We ran HSE on the (001) surface of SrZnGa2 in Cmcm (10.1 Å film) and found that its work function is 4.01 eV.
We ran LDA on the (112̄0) La₃Bi₂Te surface in P3̄m1, #164 (film 9.2 angstroms in thickness) and found that its work function is 3.54 eV.
When I substituting for S in a sheet of InBiS (1 in 12) is calculated with HSE (remark: doubtful: a missing or small moment may come from starting with too little spin, or none), the work function is 3.78 eV.
We ran GGA-PBEsol on a (110) film of TiNb (about 10 Å thick, with Ga for the outermost Nb) and found that its work function is 4.10 eV.
We ran HSE on a film, in (100) orientation, of ScGeO (thickness: approx. 7 Å, indexing: ordered cell, substitution: Lu for outermost Sc) and found that its work function is 3.65 eV.
When the (010) Ca₂Cu₂Ga surface in C2/c, #15 (film 11.1 angstroms in thickness) is calculated with r²SCAN, the work function is 3.13 eV.
We ran GGA-PBEsol on the (010) CsRbAuP surface in Ama2, #40 (film 7.6 angstroms in thickness) and found that its work function is 1.68 eV.
When the (100) surface of YZnGa3 in I4mm (10.4 Å film) is calculated with LDA, the work function is 4.31 eV.